Calculated properties

We ran r²SCAN+rVV10 on a surface Hf atom (bonded to 3 O and 4 F, and to Cl of the adsorbate; 1.8 Å below the adsorbate-free surface's top heavy atom) beside intact adsorbed HfCl4 on fluorinated monoclinic HfO2(-111) with a surface F density of 18.3 × 10¹⁴ cm⁻² (adsorbate coverage of 0.76 per nm²) (remark: the surface is metastable, as it has a lower form; partly dissociated, with a bond stretched by over 18%; a bond of the surface opens) and found that its length of the shortest hafnium–oxygen bond is 1.99 Å, its largest bond length d(Hf–O) is 2.13 Å, its length of the shortest hafnium–fluorine bond is 2.18 Å, its largest bond length d(Hf–F) is 2.36 Å and its substrate–adsorbate bond distance d(Hf–Cl) is 2.49 Å.